Task: estimate the SevenNet-l3i5 (machine-learned potential) result for orthorhombic ordered Mg0.75Hg0.25Te (Cmmm).
Answer: bulk modulus K 47 GPa

Q: What does MACE-MPA-0 (machine-learned potential) give for Pd2PtTe3Se3 (R3)?
A: The bulk modulus K is 52 GPa.

Q: What does GGA-PBEsol give for CuTl3P2Te2 (P-4m2)?
A: The bulk modulus K is 50 GPa.

Task: estimate the PET-OMat-S (machine-learned potential) result for trigonal TiSi2C3 (P3m1).
Answer: bulk modulus K 184 GPa

Q: What does PET-MAD-S 1.6 (machine-learned potential) give for rhombohedral ordered Sn1.5Ge1.5N4 (R-3m)?
A: The bulk modulus K is 203 GPa.

Q: What does GGA-PBEsol give for orthorhombic ZrNb2Mn intermetallic (Immm)?
A: The bulk modulus K is 173 GPa.

Task: estimate the PET-MAD-S 1.6+D3(BJ) (machine-learned potential) result for orthorhombic potassium lithium fluoride (KLi2F3) (Immm).
Answer: bulk modulus K 56 GPa

Q: What does SevenNet-0 (machine-learned potential) give for rhombohedral InSbO3 (R3m)?
A: The bulk modulus K is 66 GPa.

Q: What does PET-OMat-S+D3(BJ) (machine-learned potential) give for orthorhombic KCd2InSe2S2 (Fmm2)?
A: The bulk modulus K is 29 GPa.

Q: What does GGA-PBEsol give for trigonal Ga5AlP3N3 (P3m1)?
A: The bulk modulus K is 111 GPa.

Q: What does PET-OMat-S (machine-learned potential) give for cubic Sc2NiAg intermetallic (Fm-3m)?
A: The bulk modulus K is 92 GPa.

Task: estimate the r²SCAN result for tetragonal Mg3Y2La intermetallic (P4/mmm).
Answer: bulk modulus K 39 GPa